* Nb2WMoSe8 (space group Pmm2), +0.75% uniaxial strain along [100]: r²SCAN+D3(BJ) lattice constant a 3.405 Å, lattice constant b 12.90 Å, lattice constant c 5.840 Å, density 7.104 g/cm³, mean distance to the nearest neighbour 2.560 Å, shortest distance from Nb to its first shell of neighbours 2.577 Å
* rhombohedral CaBiSbB$_2$O$_7$ (space group R3, #146): SCAN hole mass (harmonic mean over directions) 2.300 m_e
* monoclinic MnO (manganous oxide) (space group Cm, #8), at 2 GPa: hybrid DFT (HSE06) largest spin moment on one atom 4.440 μB [expt.: MnO (rock-salt, Fm-3m) at ambient pressure: ordered moment 4.7 μB (for Mn)]
* monoclinic SrCF (space group C2/m, #12), -4.5% biaxial strain in the (001) plane, other dimensions held: DFT (LDA) calculated band gap 3.3 eV
* triclinic C$_8$H$_6$N$_2$O$_2$Se$_4$ (space group P-1, #2), -0.8% biaxial strain in the (100) plane: mTASK (remark: doubtful) electron effective mass 0.87 m_e
* orthorhombic FeCo$_2$PtNi$_4$ (space group Pmmm, #47): DFT (PBEsol) density of states within about 0.2 eV of the Fermi level 1.089 states/eV per atom, spin polarisation near the Fermi level -63.35 %, shear modulus (Hill average) 109.6 GPa, Young's modulus (Hill average) 284.0 GPa, largest spin moment on one atom 2.696 μB, Poisson's ratio (Hill average) 0.295
* tetragonal CoNi$_3$ (space group I4/mmm, #139): DFT (r2SCAN) (remark: without LO-TO splitting) highest zone-center phonon 280 cm-1
* Al5InN2As4 (space group P3m1): WC density of states within about 0.4 eV of the Fermi level 0.114 states/eV per atom
* monoclinic PbLaFeSnO$_6$ (space group Pc, #7): MS0 (remark: not the ground state) magnetic moment 0.5 μB/atom
* V4FeSe4 (space group I4/m), on the lattice of V4FeS4: DFT (r2SCAN) magnetic moment 0.2 μB/atom
* monoclinic ordered Mg$_{0.5}$Cd$_{0.25}$Zn$_{0.25}$Te (space group Cm, #8), -0.5% uniaxial strain along [001]: hybrid DFT (HSE06) calculated smallest direct gap 2.300 eV, hole mass (harmonic mean over directions) 0.395 m_e
* orthorhombic W$_4$Ru$_2$CoCu (space group Amm2, #38): MACE-MPA-0 (machine-learned potential) volume 14 Å³/atom